Simulation summary

MgI2O6 (P3, no. 143) (+0.8% biaxial strain in the (0001) plane) was studied in PBE+D3(BJ), where its unit cell dimension a equals 5.632 Å, its length of lattice vector c equals 4.659 Å, its calculated density equals 4.854 g/cm^3, its mean nearest-neighbour distance equals 1.869 Å, its minimum first-shell distance around O equals 1.837 Å and its d_max from O to its first coordination shell equals 2.090 Å.
Within PBEsol, M-YTaO4 (C2/c) is found to have a relative total energy (P2/c phase taken as zero) of 5.85 meV per atom.
Al4GaInN6 (Cm, no. 8) was studied in HSE06@PBE, where its computed electronic band gap equals 3.65 eV.
Nb3SnPb2O9 (P-3m1, no. 164) was studied in r²SCAN, where its density of states N(E) averaged over approximately E_F ± 0.4 eV equals 0.360 states/eV per atom.
glaserite-type K1.5Na0.5SeO4 (-3% uniaxial strain along [1-100]) was studied in r²SCAN, where its frequency of the lowest Γ-point optical mode (negative values denote imaginary frequencies) equals 39.22 1/cm, its average high-frequency dielectric constant equals 2.449 and its n_∞ (orientational average) equals 1.565.
CdCl2-type cobalt chloride (R-3m, no. 166) (-2.25% biaxial strain in the (0001) plane, other dimensions held) was studied in rev-vdW-DF2 (remark: without LO-TO splitting), where its highest optical phonon frequency at Γ equals 265 1/cm.
ordered Mg0.75Zn0.25F2 (Cmmm, no. 65) was studied in HSE06, where its computed electronic band gap equals 8.08 eV.
SnAl2CaO6 (R32, no. 155) (at 10 GPa) was studied in PBEsol, where its V/N equals 9.6 Å³/atom.